Simulation summary

1. BeIn2Te4 in I-4, #82: DD-RSH-CAM with spin-orbit coupling calculated band gap 1.62 eV
2. LaMgCu2 in P6_3/mmc, #194: r2SCAN, with independent particles k (film, λ = 193 nm) 1.86, index of refraction of the film at 193 nm 0.97
3. Rh4Zn3Sn in P4/mmm, #123, element: Zn: PBEsol, harmonic one-dimensional root mean square displacement of zinc atoms at 298 K (PBEsol) 0.072 angstrom
4. CaHf4Se8 in R-3m, #166: DFT-r2SCAN net magnetic moment μ 0.00 μB per atom
5. ordered Mg0.5Cd0.5S in Pmn2_1, #31: r2SCAN+rVV10 net magnetic moment μ 0.00 μB per atom
6. TiNb3C4 in Cmmm, #65: anisotropic Eliashberg theory in r2SCAN Tc (anisotropic Eliashberg, r2SCAN, any SOC correction included) 11.3 K
7. HgSbP in C2: r2SCAN+rVV10 net magnetic moment μ 0.00 μB per atom
8. Pd4Pt5 in I4/mmm, #139: r2SCAN+rVV10 ωp,a 6.71 eV, intraband plasma frequency for b-axis polarisation 6.71 eV, plasma energy along the c direction 6.69 eV, largest principal plasma frequency 6.71 eV